DFT results

Task: estimate the r2SCAN+rVV10 result for the band of the bend of OH bonded to Hf and Si (mixed with the Hf-O stretch of OH bonded to Hf; the lower in wavenumber of 2 such; one mode per cell) at the reacting site after the step Hf-O-H* + InMe3 → Hf-O-InMe2* + CH4 (earlier: HfCl4 binds at O-H and loses Cl as HCl, then H2O replaces the grafted group's Cl with OH, releasing HCl (three times)) on hydroxylated (101) face of α-cristobalite SiO2 with 4.9 OH nm⁻² present as single silanols (1.6 nm² cell) (remark: the product may have lower forms; less sure, as it couples to atoms that were held).
Answer: relative contribution of the named vibration to the band 45 %